Relaxed structures from a DFT study of Cu on In's site near the interface of amorphous HfO2 on amorphous In3GaZn2O8

They can include metastable forms and reference structures, such as a clean host or a free molecule. Learned potentials proposed many of the starting structures, and made any amorphous part.

A periodic cell (CuGa10Hf40In29O160Zn20, charge -3, net moment 1 μB), relaxed in r2SCAN:
260
Lattice="11 0 0 0 11 0 0 0 26.6804" pbc="T T T"
O 4.308 5.723 0.311
In 1.725 9.269 0.258
O 5.096 0.014 0.494
Ga 0.735 4.003 0.746
O 3.493 8.272 0.71
O 10.394 5.292 0.809
Cu 9.73 1.708 0.927
Zn 4.947 1.88 1.091
O 0.497 7.669 1.058
O 6.977 5.326 1.409
Zn 6.933 7.418 1.425
O 7.423 9.648 1.446
O 8.892 7.346 1.568
In 9.607 9.436 1.781
O 0.477 2.595 1.924
O 0.718 10.128 1.919
Zn 7.298 0.548 2.012
O 1.888 5.016 1.971
In 4.877 9.538 1.977
In 1.763 0.952 2.111
In 3.662 6.509 2.097
In 8.86 5.234 2.33
O 9.268 0.463 2.408
O 3.487 2.165 2.413
Ga 0.763 6.451 2.432
O 6.355 2.291 2.467
Zn 5.905 4.141 2.456
O 5.394 7.616 2.744
O 9.074 3.269 2.963
O 3.129 10.409 2.972
Zn 2.968 3.809 3.309
O 2.148 7.313 3.328
O 4.558 5.026 3.465
O 5.833 10.759 3.482
O 10.508 5.914 3.644
Zn 4.291 0.895 3.781
In 1.57 9.225 3.783
Zn 7.671 2.383 3.944
O 10.274 9.094 3.888
In 10.921 3.424 3.987
O 0.726 1.279 4.214
O 7.876 5.673 4.242
In 9.958 0.154 4.465
In 5.77 6.598 4.666
In 9.228 7.401 4.66
O 1.823 3.854 4.865
O 7.264 8.117 4.913
O 8.028 0.701 4.959
In 6.649 9.991 5.287
O 3.539 1.421 5.43
O 7.041 3.099 5.676
O 9.808 3.738 5.725
Ga 8.084 4.66 5.837
O 3.872 6.897 5.757
O 1.88 9.167 5.851
In 1.558 1.422 6.181
In 2.6 5.26 6.219
O 4.747 9.738 6.345
O 6.289 5.481 6.352
O 10.724 0.14 6.502
O 9.886 7.998 6.55
Ga 3.417 8.447 6.618
Ga 4.256 0.462 6.831
Zn 5.475 3.594 6.832
In 7.642 1.453 6.953
Zn 0.292 9.256 6.95
O 7.457 10.381 7.214
O 5.567 1.584 7.427
O 3.784 4.176 7.502
O 8.742 5.386 7.476
O 1.001 5.602 7.466
In 10.539 4.062 7.706
O 2.724 0.439 7.833
Ga 9.115 7.134 7.93
O 0.846 2.367 7.954
O 9.059 2.351 8.13
Zn 6.48 6.035 8.147
O 3.003 8.12 8.454
In 10.349 0.632 8.552
O 6.347 4.059 8.802
O 7.525 7.619 8.772
O 0.535 9.781 8.873
Zn 1.384 6.724 8.989
In 7.036 9.741 9.112
O 10.368 7.058 9.288
Zn 5.399 1.327 9.407
Zn 2.118 2.09 9.385
In 2.644 10.009 9.419
In 4.345 4.468 9.527
O 4.892 10.407 9.634
O 9.089 10.051 9.748
O 7.259 1.158 9.753
In 8.01 3.354 9.784
O 10.032 4.283 9.83
O 5.334 6.41 9.753
O 3.997 2.472 9.927
O 2.679 5.658 10.188
Ga 10.526 8.815 10.271
O 10.448 1.249 10.524
In 3.734 7.425 10.579
O 1.289 7.91 10.738
O 2.305 0.544 10.75
Ga 9.782 5.948 10.803
In 6.982 7.099 11.024
O 1.651 3.036 11.2
O 7.987 5.291 11.192
O 6.592 9.128 11.16
In 8.564 0.575 11.265
O 9.148 7.694 11.357
In 10.613 3.078 11.629
Ga 5.091 10.148 11.596
O 3.473 9.156 11.653
O 8.498 2.709 11.798
Zn 0.761 0.403 11.85
In 3.561 1.971 11.966
O 4.037 4.096 12.135
In 2.052 4.883 12.076
O 10.846 9.7 12.079
O 10.873 5.285 12.191
O 5.416 0.908 12.268
O 5.283 6.827 12.48
In 1.411 8.362 12.786
Zn 8.095 4.266 12.922
In 9.152 8.809 13.13
O 8.08 10.702 13.054
O 10.81 1.512 13.165
Ga 4.998 5.171 13.228
O 2.257 6.492 13.463
O 2.605 1.006 13.585
O 5.2 9.865 13.689
O 6.416 4.162 13.777
O 10.713 7.586 13.939
Zn 5.828 8.034 13.948
O 1.219 3.914 13.951
O 7.695 7.703 14.05
Hf 6.366 0.425 14.213
O 9.27 4.656 14.408
Hf 0.093 5.668 14.391
Zn 3.383 10.386 14.357
Zn 9.783 0.713 14.688
Hf 1.181 2.055 14.69
O 2.268 8.786 14.721
O 4.343 5.327 14.992
O 5.225 1.955 15.08
O 8.081 0.439 15.406
Hf 3.125 6.971 15.391
O 0.478 10.937 15.387
Zn 8.327 6.721 15.529
O 10.425 2.416 15.683
Hf 5.84 3.921 15.745
O 4.898 7.982 15.67
O 1.537 5.841 15.961
O 2.472 2.407 16.223
O 5.849 10.781 16.179
O 10.046 5.993 16.268
O 3.117 10.763 16.308
O 7.513 2.828 16.355
Hf 9.287 3.904 16.403
O 6.98 5.468 16.361
Hf 1.377 9.747 16.662
Hf 4.358 1.244 16.844
O 7.656 7.951 17.029
Hf 5.821 8.94 17.185
Hf 7.801 0.939 17.323
O 4.692 3.419 17.329
O 2.524 7.84 17.321
O 10.82 8.312 17.382
O 0.131 4.101 17.606
Hf 0.653 6.441 17.712
O 9.491 10.695 17.651
Hf 2.014 3.327 17.913
O 8.637 4.653 18.196
O 5.958 1.292 18.318
O 9.23 2.071 18.28
Hf 7.103 6.03 18.332
Hf 9.047 8.819 18.321
O 5.325 7.396 18.42
O 4.507 9.897 18.521
O 7.235 10.036 18.508
O 1.301 10.674 18.47
O 3.373 1.901 18.674
O 2.2 5.17 18.745
O 0.899 2.129 19.116
Hf 10.492 0.558 19.237
O 5.982 4.84 19.322
Hf 10.047 3.664 19.438
Hf 3.606 8.14 19.357
Hf 5.259 3.02 19.453
O 10.68 5.854 19.512
O 8.372 7.191 19.479
O 1.476 7.694 19.726
O 10.018 9.492 19.978
Hf 5.905 10.694 20.03
Hf 2.511 0.675 20.084
O 6.835 2.474 20.524
O 4.53 1.033 20.717
O 9.838 1.928 20.717
O 8.695 4.485 20.707
Hf 1.533 5.755 20.659
O 3.631 6.585 20.657
O 2.729 9.693 20.708
O 5.103 9.038 20.913
O 0.653 0.165 20.996
O 0.485 3.984 21.035
O 4.275 3.692 21.128
Hf 9.303 6.312 21.154
Hf 0.708 9.062 21.178
O 7.358 10.647 21.356
O 2.305 1.915 21.71
O 0.111 6.947 21.882
Hf 0.318 2.125 22.116
Hf 7.526 3.472 22.051
O 8.04 7.573 22.081
Hf 4.402 5.489 22.227
O 6.412 5.174 22.392
O 2.271 5.614 22.535
Hf 3.907 9.121 22.588
Hf 8.215 9.5 22.64
Hf 4.166 2.14 22.658
O 10.229 9.352 22.736
O 1.964 8.546 22.798
O 4.187 0.023 23.096
O 8.862 5.292 23.07
O 6.206 2.327 23.248
O 8.949 2.555 23.289
O 4.787 7.352 23.256
O 4.043 4.039 23.623
O 0.584 0.653 23.691
O 0.466 3.235 23.815
Hf 7.278 6.553 23.817
Hf 1.344 6.847 23.832
O 7.269 8.623 24.224
O 8.635 10.87 24.218
O 3.224 1.825 24.549
Hf 9.753 4.142 24.596
Hf 7.564 1.658 24.707
Hf 10.522 10.173 24.669
O 3.758 9.186 24.835
O 6.146 0.158 24.885
O 10.94 5.861 24.883
O 5.76 5.792 24.996
O 2.807 6.278 25.03
O 0.607 8.441 25.208
Hf 4.141 0.109 25.265
Hf 1.163 1.798 25.303
O 7.972 3.526 25.409
O 8.421 6.264 25.463
Hf 3.787 4.291 25.595
Hf 4.492 7.368 25.599
Hf 7.307 9.864 26.048
O 10.984 0.346 26.167
O 10.544 2.924 26.16
O 9.295 9.093 26.174
O 2.1 3.488 26.275
Zn 6.71 4.64 26.317
O 5.229 3.144 26.356
Hf 10.047 7.076 26.362
O 2.451 0.318 26.526
O 6.064 8.261 26.521
O 7.973 0.89 26.605

A periodic cell (CuGa10Hf40In29O160Zn20, charge +2), relaxed in r2SCAN:
260
Lattice="11 0 0 0 11 0 0 0 26.6804" pbc="T T T"
O 2.598 0.45 0.017
O 6.031 8.386 0.028
In 1.606 9.428 0.242
O 4.383 5.841 0.341
O 5.256 0.037 0.578
Ga 0.882 4.128 0.667
O 3.343 8.328 0.701
O 8.181 1.738 0.842
O 10.494 5.355 0.892
Zn 4.898 1.874 1.141
O 0.325 7.847 1.159
Cu 9.804 2.435 1.27
O 7.025 5.176 1.397
Zn 6.811 7.211 1.399
O 7.79 9.982 1.453
O 8.758 7.281 1.573
In 9.67 9.232 1.787
O 1.95 5.101 1.934
In 4.718 9.505 1.912
O 0.507 2.79 1.981
O 0.523 10.325 2.024
In 1.76 1.021 2.065
In 3.625 6.56 2.101
Zn 7.085 0.467 2.389
Zn 5.848 4.092 2.405
In 8.867 5.242 2.361
Ga 0.718 6.467 2.394
O 3.436 2.209 2.462
O 6.194 2.249 2.739
O 5.374 7.631 2.745
O 9.145 3.119 2.912
O 3.024 10.45 2.914
Zn 3.012 3.876 3.332
O 2.074 7.355 3.303
O 4.582 5.063 3.442
O 5.65 10.61 3.518
O 10.502 5.888 3.655
In 1.505 9.258 3.733
Zn 4.21 0.887 3.815
O 10.194 9.074 3.909
Zn 7.671 2.424 4.051
In 10.994 3.489 4.11
O 8.064 0.472 4.291
O 0.602 1.314 4.28
O 7.893 5.559 4.266
In 9.983 0.043 4.715
In 5.744 6.555 4.668
In 9.209 7.334 4.727
O 1.877 3.966 4.854
O 7.252 8.046 4.939
In 6.625 9.94 5.248
O 3.491 1.337 5.487
O 9.794 3.714 5.732
O 3.844 6.922 5.68
O 7.124 2.964 5.803
O 1.842 9.279 5.768
Ga 8.064 4.614 5.925
In 1.558 1.254 6.257
In 2.607 5.313 6.286
O 6.278 5.419 6.351
O 4.771 9.706 6.354
Ga 3.368 8.479 6.536
O 10.731 0.05 6.604
O 9.911 7.97 6.566
Ga 4.226 0.388 6.918
Zn 5.441 3.569 6.897
Zn 0.388 9.14 7.065
O 7.527 10.45 7.062
In 7.526 1.491 7.318
O 5.457 1.601 7.469
O 8.77 5.348 7.503
O 0.982 5.606 7.481
O 3.795 4.255 7.552
In 10.588 4.041 7.742
O 2.69 0.298 7.889
O 0.873 2.32 7.946
Ga 9.136 7.093 7.954
O 9.138 2.386 8.168
Zn 6.361 6.052 8.162
O 2.812 8.114 8.256
In 10.373 0.619 8.616
O 7.498 7.601 8.688
O 6.337 4.068 8.803
O 0.507 9.779 8.912
Zn 1.459 6.752 9.016
In 7.019 9.689 9.017
O 10.396 7.062 9.297
Zn 2.116 1.984 9.403
Zn 5.353 1.305 9.505
In 2.646 9.815 9.535
O 4.979 10.369 9.528
O 7.259 1.189 9.595
In 4.318 4.48 9.602
O 9.038 10.06 9.678
In 8.039 3.476 9.795
O 10.077 4.297 9.847
O 5.28 6.437 9.822
O 3.964 2.473 9.92
O 2.642 5.661 10.244
Ga 10.501 8.826 10.281
O 10.423 1.214 10.565
O 2.311 0.478 10.743
O 1.324 8.012 10.733
Ga 9.817 5.96 10.819
In 7.002 7.102 11.005
In 3.752 7.203 11.123
O 6.665 9.133 11.121
In 8.493 0.575 11.212
O 1.638 2.978 11.218
O 8.01 5.298 11.176
O 9.152 7.703 11.341
In 10.593 3.048 11.641
O 3.557 9.177 11.553
Ga 5.164 10.13 11.552
O 8.457 2.701 11.746
Zn 0.776 0.399 11.882
In 3.557 1.941 11.964
O 4.06 4.103 12.087
In 2.026 4.81 12.125
O 10.801 9.711 12.083
O 5.446 0.905 12.169
O 10.867 5.269 12.209
O 5.402 6.794 12.537
In 1.33 8.35 12.807
Zn 8.049 4.229 12.911
O 8.05 10.723 13.012
In 9.128 8.83 13.126
O 10.807 1.523 13.172
O 2.607 6.614 13.186
Ga 4.987 5.133 13.262
O 2.599 0.987 13.568
O 5.208 9.873 13.648
O 6.395 4.114 13.79
O 10.7 7.524 13.894
O 1.227 3.942 13.969
Zn 5.875 8.069 13.995
O 7.724 7.711 14.07
Hf 6.37 0.433 14.209
Zn 3.387 10.368 14.338
O 9.203 4.588 14.411
Hf 10.972 5.606 14.399
Zn 9.79 0.725 14.704
Hf 1.184 2.045 14.696
O 2.243 8.775 14.685
O 4.321 5.31 15
O 5.198 1.938 15.069
O 8.082 0.427 15.386
Hf 3.151 6.998 15.357
O 0.494 10.948 15.38
Zn 8.284 6.719 15.569
O 10.443 2.428 15.677
O 4.903 7.996 15.675
Hf 5.818 3.906 15.761
O 1.495 5.926 15.838
O 2.485 2.38 16.214
O 5.862 10.765 16.166
O 9.996 5.96 16.264
O 3.13 10.713 16.292
O 7.477 2.802 16.36
Hf 9.249 3.861 16.427
O 6.951 5.452 16.388
Hf 1.372 9.735 16.658
Hf 4.34 1.212 16.824
O 7.641 7.949 17.047
Hf 5.821 8.945 17.209
Hf 7.787 0.921 17.31
O 4.659 3.43 17.346
O 2.53 7.825 17.302
O 10.821 8.292 17.364
O 0.155 4.124 17.582
O 9.484 10.683 17.635
Hf 0.663 6.425 17.66
Hf 2.032 3.321 17.896
O 9.251 2.085 18.213
O 8.635 4.647 18.213
O 5.926 1.274 18.289
Hf 9.055 8.808 18.311
Hf 7.081 6.016 18.357
O 5.317 7.377 18.429
O 4.506 9.893 18.548
O 7.236 10.041 18.533
O 1.306 10.669 18.467
O 3.362 1.885 18.667
O 2.208 5.174 18.727
O 0.898 2.142 19.105
Hf 10.492 0.559 19.2
Hf 5.22 2.993 19.412
Hf 10.075 3.67 19.405
O 6.016 4.798 19.393
Hf 3.613 8.134 19.354
O 10.701 5.865 19.504
O 8.366 7.187 19.483
O 1.498 7.7 19.738
O 10.035 9.473 19.965
Hf 5.916 10.722 20.039
Hf 2.494 0.667 20.073
O 6.831 2.373 20.43
Hf 1.547 5.751 20.64
O 4.504 1.039 20.723
O 9.82 1.93 20.659
O 8.73 4.508 20.706
O 3.639 6.577 20.672
O 2.73 9.7 20.74
O 5.116 9.053 20.936
O 0.631 0.174 20.989
O 4.293 3.679 21.144
O 0.478 3.982 21.053
Hf 9.33 6.338 21.117
Hf 0.715 9.058 21.16
O 7.337 10.666 21.423
O 2.28 1.904 21.723
Hf 7.476 3.468 21.873
O 0.139 6.944 21.892
Hf 0.271 2.12 22.075
O 8.006 7.55 22.089
Hf 4.4 5.473 22.216
O 6.423 5.171 22.4
O 2.288 5.582 22.545
Hf 4.12 2.124 22.629
Hf 3.917 9.146 22.58
Hf 8.161 9.456 22.65
O 10.186 9.309 22.716
O 1.958 8.567 22.843
O 4.289 0.027 23.137
O 8.949 2.574 23.118
O 8.922 5.338 23.073
O 6.203 2.319 23.153
O 4.754 7.363 23.297
O 0.498 0.653 23.683
O 4.08 4.018 23.667
Hf 7.286 6.517 23.794
Hf 1.363 6.833 23.804
O 0.423 3.185 23.869
O 8.629 10.822 24.24
O 7.211 8.582 24.288
Hf 7.596 1.673 24.435
O 3.169 1.747 24.523
Hf 9.737 4.159 24.498
Hf 10.527 10.094 24.598
O 10.989 5.796 24.921
O 3.775 9.253 24.894
O 6.215 0.221 24.975
O 5.781 5.814 25.031
O 2.843 6.315 25.064
O 0.574 8.35 25.218
Hf 4.207 0.145 25.294
Hf 1.206 1.743 25.274
O 7.995 3.447 25.317
O 8.439 6.17 25.479
Hf 3.844 4.388 25.608
Hf 4.501 7.424 25.573
O 9.274 9.013 26.116
Hf 7.336 9.844 26.071
O 0.236 0.111 26.151
O 2.157 3.502 26.22
O 10.6 2.855 26.272
Zn 6.764 4.571 26.261
Hf 10.047 7.044 26.295
O 8.289 0.953 26.386
O 5.205 3.205 26.489

A periodic cell (CuGa10Hf40In29O160Zn20, charge +1, net moment 1 μB), relaxed in r2SCAN:
260
Lattice="11 0 0 0 11 0 0 0 26.6804" pbc="T T T"
O 6.01 8.373 0.028
In 1.604 9.423 0.241
O 4.362 5.822 0.346
O 5.257 0.039 0.553
Ga 0.853 4.085 0.692
O 3.344 8.325 0.701
O 8.069 1.623 0.911
O 10.504 5.368 0.909
Zn 4.966 1.886 1.135
O 0.322 7.856 1.154
Cu 9.738 2.388 1.264
O 6.997 5.189 1.424
Zn 6.823 7.243 1.416
O 7.745 9.888 1.476
O 8.766 7.271 1.578
In 9.668 9.241 1.777
O 1.939 5.102 1.94
In 4.723 9.518 1.906
In 1.772 1.03 2.03
O 0.52 2.755 2.002
O 0.53 10.325 2.017
In 3.617 6.564 2.106
Zn 7.128 0.47 2.373
O 3.445 2.23 2.41
In 8.859 5.238 2.369
Ga 0.706 6.468 2.387
Zn 5.838 4.114 2.463
O 6.118 2.269 2.828
O 5.366 7.64 2.754
O 3.035 10.475 2.908
O 9.113 3.182 2.962
Zn 2.976 3.874 3.3
O 2.063 7.367 3.298
O 4.548 5.081 3.475
O 5.665 10.626 3.497
O 10.495 5.917 3.663
In 1.517 9.279 3.723
Zn 4.264 0.966 3.769
O 10.192 9.092 3.908
Zn 7.659 2.447 4.048
In 10.971 3.471 4.089
O 8.059 0.492 4.306
O 0.586 1.309 4.305
O 7.884 5.585 4.287
In 9.973 0.045 4.725
In 5.746 6.567 4.671
In 9.209 7.351 4.715
O 1.864 3.939 4.855
O 7.25 8.06 4.955
In 6.621 9.956 5.228
O 3.493 1.343 5.45
O 3.845 6.923 5.692
O 7.14 2.98 5.822
O 9.819 3.758 5.757
O 1.84 9.274 5.768
Ga 8.079 4.63 5.932
In 1.56 1.288 6.24
In 2.61 5.301 6.258
O 4.769 9.71 6.347
O 6.277 5.428 6.361
Ga 3.366 8.482 6.535
O 10.728 0.056 6.617
O 9.909 7.971 6.567
Ga 4.223 0.401 6.875
Zn 5.45 3.576 6.886
O 7.529 10.45 7.05
Zn 0.383 9.15 7.059
In 7.535 1.488 7.308
O 5.46 1.599 7.453
O 3.794 4.246 7.54
O 8.75 5.351 7.544
O 1.006 5.615 7.484
In 10.601 4.059 7.742
O 2.699 0.327 7.872
O 0.872 2.329 7.95
Ga 9.13 7.107 7.957
O 9.128 2.393 8.195
Zn 6.361 6.069 8.159
O 2.835 8.121 8.267
In 10.388 0.623 8.619
O 7.496 7.622 8.7
O 6.332 4.059 8.809
O 0.535 9.783 8.913
Zn 1.472 6.764 9.01
In 7.029 9.726 9.019
O 10.398 7.073 9.294
Zn 2.126 1.99 9.394
Zn 5.344 1.302 9.477
In 2.671 9.838 9.517
O 4.949 10.365 9.542
O 7.243 1.083 9.567
In 4.318 4.484 9.586
O 9.067 10.052 9.681
In 8.06 3.528 9.772
O 10.104 4.314 9.85
O 5.289 6.437 9.82
O 3.971 2.478 9.92
O 2.652 5.663 10.244
Ga 10.522 8.833 10.28
O 10.433 1.216 10.568
O 2.318 0.487 10.74
O 1.318 7.991 10.741
Ga 9.837 5.979 10.821
In 7.015 7.121 10.992
In 3.761 7.21 11.112
O 6.664 9.148 11.12
In 8.497 0.579 11.199
O 1.644 2.984 11.217
O 8.026 5.316 11.171
O 9.162 7.714 11.348
In 10.597 3.053 11.634
O 3.548 9.176 11.571
Ga 5.157 10.136 11.55
O 8.449 2.71 11.706
Zn 0.788 0.407 11.887
In 3.563 1.947 11.963
O 4.063 4.104 12.094
In 2.033 4.814 12.126
O 10.821 9.717 12.092
O 5.446 0.908 12.176
O 10.875 5.273 12.212
O 5.412 6.798 12.531
In 1.346 8.352 12.807
Zn 8.054 4.229 12.899
O 8.062 10.736 13.007
In 9.144 8.842 13.129
O 10.804 1.536 13.17
O 2.616 6.612 13.192
Ga 4.995 5.138 13.26
O 2.594 0.987 13.562
O 5.213 9.876 13.652
O 6.402 4.114 13.781
O 10.71 7.526 13.896
O 1.232 3.943 13.971
Zn 5.88 8.072 13.99
O 7.733 7.728 14.074
Hf 6.374 0.434 14.21
Zn 3.39 10.374 14.34
O 9.21 4.581 14.401
Hf 10.976 5.607 14.4
Zn 9.791 0.724 14.7
Hf 1.186 2.046 14.699
O 2.252 8.776 14.686
O 4.33 5.31 14.999
O 5.198 1.935 15.064
O 8.087 0.412 15.386
Hf 3.154 6.997 15.359
O 0.496 10.944 15.373
Zn 8.287 6.721 15.566
O 10.443 2.423 15.678
O 4.908 7.995 15.669
Hf 5.824 3.901 15.757
O 1.496 5.926 15.839
O 2.484 2.386 16.216
O 5.865 10.769 16.169
O 7.483 2.792 16.347
O 9.995 5.955 16.259
O 3.129 10.722 16.29
Hf 9.249 3.859 16.425
O 6.96 5.446 16.378
Hf 1.375 9.733 16.657
Hf 4.349 1.214 16.833
O 7.641 7.941 17.047
Hf 5.82 8.943 17.209
Hf 7.79 0.913 17.311
O 4.675 3.414 17.339
O 2.531 7.828 17.296
O 10.82 8.288 17.361
O 0.151 4.118 17.581
O 9.484 10.677 17.636
Hf 0.663 6.422 17.668
Hf 2.029 3.316 17.903
O 9.247 2.079 18.212
O 8.63 4.64 18.207
O 5.94 1.272 18.301
Hf 9.055 8.801 18.316
Hf 7.083 6.016 18.352
O 5.316 7.38 18.424
O 4.504 9.894 18.54
O 7.236 10.031 18.527
O 1.307 10.663 18.46
O 3.368 1.882 18.667
O 2.207 5.174 18.718
O 0.898 2.13 19.1
Hf 10.493 0.552 19.202
Hf 5.234 2.995 19.429
Hf 10.067 3.665 19.409
O 5.995 4.81 19.368
Hf 3.611 8.13 19.361
O 10.693 5.861 19.498
O 8.364 7.181 19.487
O 1.493 7.694 19.727
O 10.034 9.472 19.962
Hf 5.912 10.705 20.041
Hf 2.503 0.658 20.072
O 6.837 2.408 20.46
Hf 1.541 5.746 20.642
O 4.516 1.033 20.72
O 9.822 1.923 20.66
O 8.721 4.495 20.704
O 3.633 6.571 20.666
O 2.727 9.689 20.731
O 5.105 9.038 20.928
O 0.637 0.163 20.983
O 0.483 3.975 21.03
O 4.282 3.678 21.14
Hf 9.321 6.322 21.132
Hf 0.71 9.05 21.163
O 7.339 10.643 21.41
O 2.287 1.898 21.709
Hf 7.498 3.467 21.933
O 0.131 6.936 21.884
Hf 0.285 2.106 22.071
O 8.011 7.538 22.096
Hf 4.395 5.471 22.223
O 6.415 5.162 22.407
O 2.279 5.584 22.541
Hf 4.128 2.126 22.637
Hf 3.908 9.132 22.585
O 10.187 9.308 22.718
Hf 8.161 9.448 22.659
O 1.954 8.556 22.832
O 4.245 0.023 23.118
O 8.902 5.303 23.081
O 6.201 2.315 23.177
O 8.953 2.544 23.162
O 4.75 7.35 23.29
O 0.499 0.655 23.676
O 4.069 4.021 23.663
O 0.455 3.196 23.819
Hf 7.288 6.504 23.809
Hf 1.359 6.829 23.815
O 8.624 10.815 24.23
O 7.213 8.569 24.288
Hf 7.583 1.65 24.497
O 3.172 1.758 24.523
Hf 9.767 4.114 24.528
Hf 10.521 10.106 24.611
O 6.185 0.177 24.923
O 10.97 5.804 24.908
O 3.773 9.235 24.876
O 5.778 5.808 25.04
O 2.835 6.307 25.06
O 0.581 8.362 25.216
Hf 4.193 0.135 25.282
Hf 1.189 1.773 25.27
O 8.003 3.434 25.351
O 8.426 6.172 25.498
Hf 3.844 4.368 25.617
Hf 4.498 7.412 25.583
O 0.209 0.149 26.148
O 9.274 9.009 26.115
Hf 7.326 9.849 26.078
O 10.618 2.931 26.219
O 2.17 3.489 26.252
Zn 6.774 4.571 26.284
Hf 10.04 7.038 26.302
O 8.249 0.846 26.39
O 5.23 3.184 26.446
O 2.585 0.417 26.675
